DFT results

## Al$_{8}$SbAs$_{7}$ in F$\bar{4}$3m, Ru$_\text{Al}$, an ordered alloy, on the 16e site with 3 As + 1 Sb neighbours at a mean 2.49 Å
hybrid DFT (HSE06) results
distance from the Ru atom to its nearest neighbour, As (charge +1): 2.38 Å
displacement of the Ru atom from the lattice site (charge +1): 0.06 Å
distance from the Ru atom to its nearest neighbour, As (charge 0): 2.39 Å
displacement of the Ru atom from the lattice site (charge 0): 0.11 Å
distance from the Ru atom to its nearest neighbour, As (charge -1): 2.43 Å
displacement of the Ru atom from the lattice site (charge -1): 0.15 Å